Computed values

## IrSi2Ti in P21/m, #11, +1.5% axial strain in the [001] direction
DFT-PBE results
DOS within ~0.2 eV of E_F: 0.563 states/eV per atom

## WMoTe4, sheet
revPBE results
DOS within ~0.2 eV of E_F: 0.192 states/eV per atom

## VMoN2 in R-3m
DFT-PBEsol results
DOS within ~0.2 eV of E_F: 0.806 states/eV per atom
average electron speed at the Fermi level: 4.009 10⁵ m/s

## titanium monoarsenide (TiAs) in P63/mmc, #194
DFT-PBE results
DOS within ~0.2 eV of E_F: 0.471 states/eV per atom

## In2NiO6Sn in P-6m2, #187, +3.6% biaxial (0001) strain at constant perpendicular cell length
LAK results
DOS within ~0.2 eV of E_F: 0.156 states/eV per atom

## Ag2LiSn in Fm-3m, #225, lattice parameters set to LiPd2Sn values
WC results
DOS within ~0.2 eV of E_F: 0.202 states/eV per atom
average electron speed at the Fermi level: 13.22 10⁵ m/s

## PbZnTe2 in R-3m, on the lattice of PbCdTe2
DFT-PBE results
DOS within ~0.2 eV of E_F: 0.194 states/eV per atom
average electron speed at the Fermi level: 5.202 10⁵ m/s

## Nb6PtAu in Pm-3
rSCAN results
DOS within ~0.2 eV of E_F: 1.162 states/eV per atom

## As2KPd2 in P4/mmm, #123
PBE+U results
DOS within ~0.2 eV of E_F: 0.631 states/eV per atom

## AgCuIn4 in I422, #97, under biaxial strain of -3% in the (110) plane
DFT-PBEsol results
DOS within ~0.2 eV of E_F: 0.350 states/eV per atom
mean biaxial stress (tension positive): -4.280 GPa

## NiPtSi4Ti2 in Pm, #6, under biaxial strain of +1% in the (001) plane
DFT-PBEsol results
DOS within ~0.2 eV of E_F: 0.302 states/eV per atom

## ReSSe in R3m, #160
DFT-PBEsol results
DOS within ~0.2 eV of E_F: 0.744 states/eV per atom
average electron speed at the Fermi level: 3.285 10⁵ m/s

## tetragonal lanthanum carbide, -0.8% axial strain in the [001] direction
DFT (r2SCAN) results
DOS within ~0.2 eV of E_F: 0.323 states/eV per atom
average electron speed at the Fermi level: 7.615 10⁵ m/s
E_strain: 1.209 meV per atom
σ (uniaxial, tension positive): -2.956 GPa

## MgO6OsSr2 in Fm-3m, #225, [110], [001] shear strain component = +2.25%
DFT-PBEsol results
DOS within ~0.2 eV of E_F: 0.428 states/eV per atom
DOS spin polarization near E_F: 46.79 %
highest spin moment of any atom: 1.102 μB
E_strain: 1.518 meV per atom
shear component of the stress tensor: 1.767 GPa

## elemental tantalum (Ta) in Im-3m, #229
DFT (r2SCAN) results
DOS within ~0.2 eV of E_F: 1.262 states/eV per atom
average electron speed at the Fermi level: 6.204 10⁵ m/s

## CHf2N2Zr in P3m1, #156
DFT-PBE results
DOS within ~0.2 eV of E_F: 0.278 states/eV per atom
orientationally averaged unscreened plasma frequency: 6.695 eV
ħω_p,ab: 6.954 eV
Drude plasma frequency for light polarized along c: 6.144 eV
(ρλ)_avg over directions: 9.553 10⁻¹⁶ Ω m²
product of resistivity and electron mean free path in the ab plane: 8.893 10⁻¹⁶ Ω m²

## tungsten(IV) telluride (WTe2), 2D slab, biaxial strain ε_∥ = -0.75%
DFT (r2SCAN) results
DOS within ~0.2 eV of E_F: 0.123 states/eV per atom
E_strain: 1.874 meV per atom
mean in-plane stress (σ_xx + σ_yy)/2 (negative in compression): -1.087 N/m

## ZrTiSi2 in Pmc21, +1% uniaxial strain along [001]
DFT-PBE results
DOS within ~0.2 eV of E_F: 0.313 states/eV per atom

## InAlO3 in Pm-3m, at 4 GPa
DFT (LDA) results
DOS within ~0.2 eV of E_F: 0.244 states/eV per atom

## NbP2Ta in P-6m2, #187
PBEsol+SOC results
DOS within ~0.2 eV of E_F: 0.175 states/eV per atom
average electron speed at the Fermi level: 3.326 10⁵ m/s

## ReS10Ta4, 2D slab
DFT-PBE results
DOS within ~0.2 eV of E_F: 0.485 states/eV per atom

## AgAsSe2 in R-3m
DFT (LDA) results
remark: doubtful
DOS within ~0.2 eV of E_F: 0.147 states/eV per atom

## AlNiRuW in F-43m, #216, lattice parameters set to RuCoNiAl values
DFT-PBE results
DOS within ~0.2 eV of E_F: 0.694 states/eV per atom
average electron speed at the Fermi level: 3.134 10⁵ m/s
highest spin moment of any atom: 0.000 μB

## Au2H6Li in P321, #150
DFT (r2SCAN) results
DOS within ~0.2 eV of E_F: 0.106 states/eV per atom